Simulation summary

formula; space group; functional; remark; ΔE_f [eV per atom]
Hg4STe3; R3m, #160; HSE06; -; -0.2
Ta2Nb2W4B3C; Cm, #8; r2SCAN+D3(BJ)-ATM; -; -0.3
In4NAs2Sb; I-4, #82; rev-vdW-DF2; doubtful: it includes the strain energy of another functional's geometry; 0.0
HfTi5C3N3; P4mm, #99; MS-B86bl; -; -1.3
Sr3AlPO3; P63/mmc, #194; SevenNet-0 (machine-learned potential); -; -2.2
Cd4ZnTe5; I-4m2; AM05; -; -0.3
Ta4Nb2Mo3W3; I4/mmm, #139; LDA; doubtful: it includes the strain energy of another functional's geometry; -0.1
TaMo2; Cmcm, #63; PET-OMAD-S (machine-learned potential); -; -0.2
MgYLu2O; P4/mmm, #123; SCAN; -; -1.3
WTa2Mo3; Cmm2, #35; HSE06; -; 0.0
KAgO2; C2/c, #15; SevenNet-l3i5 (machine-learned potential); -; -0.7
InHBr; C2/m, #12; WC; -; -0.5